Crystal, Space group, System, Method, Remark, Result
4H-LaAlO3, -, "relaxed to zero stress, P-62c symmetry", HSE06 on r2SCAN+rVV10 geometries, not checked against measurements; the 4H hexagonal cell's phonons weren't tested, calculated band gap 5.50 eV
antiperovskite Sc3TlC, -, r2SCAN-optimized geometry, LAK, "its Fermi surface is small, so slight doping could change this greatly", "ρ₀ × λ, isotropic constant electron mean free path 304 ×10⁻¹⁶ Ω m²"
gaseous W(C6H6)2⁺, -, "doublet, cation of: bis(benzene)tungsten", ωB97X-D3(BJ), -, E_ZPE 5.636 eV
zinc-blende GaAs, F-43m, Mo on Ga's site, hybrid DFT (HSE06), -, "Mo–As nearest-neighbour bond length for charge +1 2.45 Å; Δr(Mo) from the lattice site, q = +1 0.11 Å; Mo–As nearest-neighbour bond length for charge 0 2.48 Å; Δr(Mo) from the lattice site, q = 0 0.06 Å; Mo–As nearest-neighbour bond length for charge -1 2.41 Å; Δr(Mo) from the lattice site, q = -1 0.00 Å"
NH2⁻ + SnCl(NH2) fragmentation channel in DEA to gaseous SnCl(NH2)2, -, -, PBE0-D3(BJ)//ωB97X-D3(BJ), not checked against measurements, thermodynamic threshold energy at 0 K 0.67 eV
the reaction Ir(CH3NC(CH3)NCH2)(CO)2* → Ir(CO)2* + CH3NC(CH3)NCH2* on Al/Ir-terminated IrAl(110), -, -, rev-vdW-DF2, -, "iridium-nitrogen distance in the activated complex (bond being broken) 2.79 Å; magnitude of the imaginary vibrational wavenumber at the saddle point, slab kept rigid 48 cm^-1; net Bader charge on the adsorbate in the activated complex -1.48 e; ZPE(TS) − ZPE(reactant state) -0.02 eV"
Sc-doped wurtzite AlN with Sc on 41.7% of cation sites, -, "(0001) layer biaxially strained by -3%, one Al28Sc20N48 quasirandom cell, no configurational averaging", r2SCAN+rVV10, -, volumetric mass density 3.483 g/cm^3; effective polar phonon frequency for E ⊥ c 622 cm^-1; effective polar-mode frequency along the c-axis 536 cm^-1
amorphous In-Ga-Zn oxide (In:Ga:Zn = 2:1:1), -, "In atom (bonded to 4 O; 3.34 Å from the defect) at an O vacancy holding one H (charge +1; as H on metal; the missing O was bonded to 3 In and 1 Zn; nearest metals In at 1.9 Å, In at 2.5 Å, Zn at 2.6 Å, In at 2.7 Å and In at 3.3 Å)", DFT (r2SCAN), "such values missed their lab check, which had only other elements; a learned potential made the glass; includes a lasting rearrangement of the glass; the sign means little, as η is near 1", QCC C_Q for In-115 -231 MHz; EFG asymmetry parameter η 0.94
amorphous indium gallium zinc oxide with an atomic ratio of In:Ga:Zn = 3:1:2, -, "In atom (bonded to 5 O; 3.96 Å from the defect) at interstitial H (charge -1; as H on metal; nearest metals Zn at 1.6 Å, Zn at 1.7 Å, Ga at 3.1 Å, In at 3.3 Å and In at 3.3 Å)", DFT (r2SCAN), "not checked against measurements; a learned potential made the glass; usually not the lowest form at this charge; without the cell's charged background, about 0.2 eV higher per unit of positive charge; with the core hole its sign may differ", "initial-state ΔBE(In 1s) vs. the In mean in the defect-free film 0.22 eV; In 1s BE shift (initial state only, same atom, defective minus pristine) 0.07 eV"
CHNH_ads → CNH_ads + H_ads on aluminum-terminated Al3Ta(110), -, -, RPBE//rev-vdW-DF2, -, "intrinsic activation energy of the surface step, from the adsorbed reactant 1.72 eV"
"(La, Ga) co-substituted perovskite SrTiO3 (1 La on Sr sites and 1 Ga on Ti sites per 8 formula units)", -, "P1, one SQS, σij = 0, pseudocubic frame with a ≤ b ≤ c", DFT (LDA), not checked against measurements, cell length a 3.839 Å; length of lattice vector b 3.842 Å; c-axis lattice constant 3.875 Å; volume per formula unit 57.16 Å^3; mean bridging-anion bond angle between neighbouring octahedra 169.1 degrees; maximum deviation from 90° of the angles between lattice vectors 0.2 degrees
LuOs2Si2, I4/mmm, -, DFT (r2SCAN), not checked against measurements, AFS (sum of spin-up and spin-down) 25.8 Å⁻²; average carrier speed at the Fermi level 5.46 ×10⁵ m/s; density of states at the Fermi level 0.516 states/(eV atom)
diamond cubic Si, Fd-3m, "Ga_Si–Ga_Si complex, defect charge -1, electron spin 1/2, symmetry close to trigonal D3d", r2SCAN on HSE06 geometries, -, combined contribution of all gallium atoms to the net spin magnetisation 0.47 electrons; combined contribution of all silicon atoms to the net spin magnetisation 0.53 electrons
α-quartz SiO2, -, "Fe_Si defect, charge -1, spin 5/2, about C2 symmetry, nucleus: O with 2 Si at 1.61 to 1.63 Å, 4.31 Å from the atom with the most spin, mean of 2 alike", r2SCAN on HSE06 geometries, in a test radical the isotropic part was over 25% off the all-electron value, isotropic hyperfine interaction with the oxygen-17 nucleus -0.49 MHz; ¹⁷O dipolar hyperfine coupling T (A∥ = a_iso + 2T) -0.30 MHz
gas-phase reaction La(OEt)3 → La(OH)(OEt)2 + C2H4, -, -, PBE0-D3(BJ), not checked against measurements, ΔH_rxn at 298 K 72.9 kJ/mol; molar reaction entropy Δ_rS_m at 298 K and 1 bar 156 J/(mol K)
a-Rh80O20, -, quenched from the melt, DFT-PBEsol, a learned potential made the glass, density d 10.9 g/cm^3
AlF2* dissociation to AlF* + F* on the CoAl(110) surface exposing both Al and Co, -, -, harmonic transition-state theory on optB88-vdW//rev-vdW-DF2, the same calculation in rev-vdW-DF2 missed its lab check on barriers, log10(kf/s⁻¹) at 200 °C 5.7; log10(kf/s⁻¹) at 300 °C 7.0; log10(kf/s⁻¹) at 400 °C 7.9; log10 of the backward rate constant in site⁻¹ s⁻¹ at 300 °C and unit coverages 11.7
amorphous Al2O3 with 7.2 OH per nm², -, "surface Al atom (bonded to 4 O, and to C of the adsorbate; 1.7 Å below the adsorbate-free surface's top heavy atom) beside intact adsorbed 1,3-dimethylimidazol-2-ylidene, coverage 0.90 per nm²", HSE06 ΔSCF on r2SCAN+rVV10 geometries, "one small patch, and a learned potential made the glass; the surface is metastable, as it has a lower form; its calibration, in a metal, may not carry over", "Al 2p3/2 BE (vs. E_vac of the adsorbate-free surface, one-point calibration to experiment) 79.57 eV"
beta-Si3N4, -, "V_Si defect, total magnetic moment 2 μB for q = 0 and 1 μB for q = -1", DD-r2SCAN, "from an extrapolated curve; such barriers missed their lab check, and real ones can be far lower", "classical h⁺ capture barrier (CCD curve crossing, q_initial = -1) 0.28 eV"
clean (110)-oriented InP surface, -, "surface P atom (bonded to 3 In, and to F of the adsorbate; 0.4 Å below the adsorbate-free surface's top heavy atom) beside reacted XeF2 (split into Xe (with no bond to the surface), F (on P) and F (on In)), surface coverage 0.68 nm⁻²", HSE06 ΔSCF on r2SCAN+rVV10 geometries, "its lab check passed, but had no case like this; other products may be lower", "P 2p3/2 BE (vs. E_vac of the adsorbate-free surface, one-point calibration to experiment) 135.30 eV; binding energy offset of the phosphorus 2p3/2 photoemission peak from the substrate's own peak 1.96 eV"
CuAl2, I4/mcm, "Ti-Ti pair (Ti on Al's site), θ phase structure, 96-site supercell, 2.92 Å apart, on lattice sites 2.85 Å apart, sharing 2 host neighbours", DFT (r2SCAN), not checked against measurements, pair binding energy (positive when binding is favorable) 0.148 eV
elementary step Ru(CH3)(CO)2* + * → Ru(CO)2* + CH3* on Ru(0001), -, -, harmonic transition-state theory on optB88-vdW//rev-vdW-DF2, "the same calculation in rev-vdW-DF2 missed its lab check on barriers; no saddle, as the path falls straight to the products", log10(kf/s⁻¹) at 200 °C 7.6; log10(kf/s⁻¹) at 300 °C 8.6; log10(kf/s⁻¹) at 400 °C 9.2; log10 of the backward rate constant in site⁻¹ s⁻¹ at 300 °C and unit coverages 6.6
first transition state in the aqueous cleavage of the B-O bond of [B(OH)3-OH]⁻ by HF, -, "3 further explicit waters, etchant at 1 mol/L, dissociative path; at this point: B-O breaks", B3LYP-D4/C-PCM, -, length of the B–O bond to the leaving group 1.921 Å; absolute value of the imaginary frequency 222 cm^-1
amorphous RuAl, -, melt-quenched, DFT-PBEsol, one sample is partly crystalline; a learned potential made the glass, representative Al-to-nearest-Al distance 2.64 Å; characteristic distance from Al to its nearest Ru neighbour 2.48 Å; representative Ru-to-nearest-Ru distance 2.60 Å